Simulation summary

Q: What does DFT-r2SCAN give for W substituting for Si at the (110) twin boundary in MnP-type NiSi (1.47 solute atoms per nm²) (remark: not checked against measurements)?
A: The E_seg at the most stable site vs. the same site type in bulk NiSi (negative if bound) is -1.41 eV.

Task: estimate the DFT-r2SCAN result for an O atom (bonded to 2 In and 2 Zn; 3.50 Å from the defect) at interstitial H (charge +1; as a hydroxyl; nearest metals Zn at 2.4 Å, Zn at 2.5 Å, In at 2.7 Å, Ga at 3.5 Å and In at 3.6 Å) in a-InGaZnO₄ at a low density of 5.24 g/cm³ (remark: such values missed their lab check; a learned potential made the glass).
Answer: ¹⁷O QCC (C_Q) 1.74 MHz and quadrupolar asymmetry parameter ηQ 0.62

Q: What does rev-vdW-DF2 give for the reaction Al(CH3CH(CH2)CH3)2(EtCp)* → Al(CH3CH(CH2)CH3)2* + (EtCp)* on Al/Ir-terminated IrAl(110) (remark: this method missed its lab check; no saddle was found on the path)?
A: The maximum energy along the proposed reaction path, relative to the adsorbed reactant is 0.53 eV and the Ea,app along the proposed path (gas-phase reactant as reference) is -2.83 eV.

Q: What does RPBE ΔSCF on r2SCAN+rVV10 geometries give for a C atom (in CO; bonded to O, and to Ni of the surface) of reacted Cr(CO)6 (split into C5CrO5 (on Al and Ni) and CO (on Ni)) on clean NiAl(110) surface (coverage = 1.08/nm2) (remark: not checked against measurements; other products may be lower)?
A: The ΔBE(C 1s) vs. C bonded to O and Cr in Cr(CO)₆(g), bare-surface work function added is -2.64 eV.

Q: What does r2SCAN+rVV10 give for monoclinic (P21/c) Hf0.5Zr0.5O2 with La on 6.25% of the cation sites and compensating vacancies on 1.56% of the O sites (clamped to the polar phase's (111) plane at +1% biaxial strain, in its own lowest orientation, one quasi-random Hf15Zr15La2O63 cell)?
A: The average Bader charge of La is 2.13 e, the average Bader charge of Hf is 2.71 e, the average Bader charge of Zr is 2.67 e and the average Bader charge of O is -1.35 e.

Task: estimate the scalar-relativistic ωB97M-V result for a two-atom system of uncharged Mn and I in free space (pair energy minus the sum of the isolated-atom energies, lowest state found) (remark: not checked against measurements).
Answer: energy relative to the separated atoms at R = 0.7 Å 650.9 eV, energy relative to the separated atoms at R = 0.8 Å 405.9 eV, energy relative to the separated atoms at R = 0.9 Å 262.1 eV, energy relative to the separated atoms at R = 1 Å 170.6 eV, energy relative to the separated atoms at R = 1.1 Å 110.5 eV and energy relative to the separated atoms at R = 1.2 Å 73.26 eV

Q: What does RPBE give for cluster of 5 Cu atoms on Ru(0001) (without surface reaction) (remark: the same calculation in r2SCAN+rVV10 missed its lab check)?
A: The energy of the heaped or upright form less the flat-lying form is 0.79 eV.

Q: What does DFT (LDA) give for wurtzite Al₀.₈₃Sc₀.₁₇N alloyed with In at 16.7% of the cation sites (stress-free, single Al₃₂Sc₈In₈N₄₈ special quasirandom structure, collective polarization reversal through the hexagonal-BN-like intermediate) (remark: not checked against measurements)?
A: The switching barrier Eb is 181.2 meV per formula unit, the E_reversed − E_initial (dopants fixed in place) is -0.1 meV per formula unit and the c-axis spontaneous polarization, half the polarization change on switching is 122.3 μC/cm².

Q: What does CCSD(T)//PBE0-D3(BJ) give for the gas-phase reaction Al(NH2)3 → Al(NH2)2 + NH2 (remark: not checked against measurements; a structure keeps a stray imaginary mode)?
A: The ΔH_diss(298 K) of the bond is 446.6 kJ mol⁻¹.

Task: estimate the LAK on r2SCAN geometries result for an O vacancy holding one H (charge 0; with one electron trapped on metals) in amorphous Ga-Zn oxide (Ga:Zn = 1:1) (remark: not checked against measurements; a learned potential made the glass; such forms are almost never the stable ones; some sites may ionize in a larger cell).
Answer: standard deviation σ of the entire electron paramagnetic resonance spectrum due to indium, gallium and hydrogen hyperfine splittings, mean of 19 sites 74.3 mT, second-moment width √M2 of the whole EPR spectrum from In, Ga and H hyperfine couplings (lowest of 19 sites) 2.5 mT, greatest overall electron spin resonance rms line width due to In, Ga and H hyperfine structure among 19 sites 153.8 mT and site-to-site variability (1σ) of the overall EPR envelope width, taken as a standard deviation, from In, Ga and H hyperfine structure (19 sites) 44.1 mT

Task: estimate the LAK on r2SCAN geometries result for an O atom (neighbours In at 2.09 Å (which has 5 O), In at 2.09 Å (5 O), In at 2.15 Å (6 O); 2.42 Å from the defect) at an O vacancy (charge +2; the missing O was bonded to 3 In and 1 Ga; nearest metals Ga at 2.0 Å, In at 2.3 Å, In at 2.5 Å, In at 2.7 Å and In at 3.3 Å) in amorphous In-Ga oxide (In:Ga = 1:1) (remark: such values missed their lab check; a learned potential made the glass).
Answer: ¹⁷O QCC (C_Q) 5.15 MHz and quadrupolar asymmetry parameter ηQ 0.41

Q: What does HSE06 on r2SCAN geometries give for an In atom (neighbours O at 2.04, 2.06, 2.07 and 2.07 Å; nearest metal In at 3.42 Å; 2.53 Å from the defect) at an O vacancy (charge +1; the missing O was bonded to 2 In and 1 Ga; nearest metals Ga at 1.8 Å, In at 2.5 Å, In at 2.6 Å, Ga at 2.9 Å and In at 3.6 Å) in amorphous indium gallium oxide with an atomic In:Ga ratio of 3:1 (remark: not checked against measurements; a learned potential made the glass; it may ionize in a larger cell; this method's Ga and In couplings were 30 to 70% too small in two measured radicals; the isotropic part lacks core polarization; this form is never the stable one in HSE06)?
A: The ¹¹⁵In hyperfine tensor average (Axx + Ayy + Azz)/3 is 115 MHz, the ¹¹⁵In A-tensor principal value (smallest by absolute value) is 106 MHz, the second-strongest principal hyperfine coupling to the indium-115 nucleus is 107 MHz and the strongest principal hyperfine coupling to the indium-115 nucleus is 131 MHz.